Calculated properties

Calculations on ordered Sr0.5Ca0.5Ga1.5Al0.5 (P3m1) with r2SCAN yield a shear modulus of elasticity of 36 GPa and a Young's modulus E of 85 GPa.